| formula | space group | case | functional | energy to give off solid Ba [eV per Ba atom] | mass that the first step gives off as Ba [%] |
|---|---|---|---|---|---|
| orthorhombic Ba2Ni2GeP | No. 62 | species: Ba | r2SCAN+rVV10 | 0.68 | 13.9 |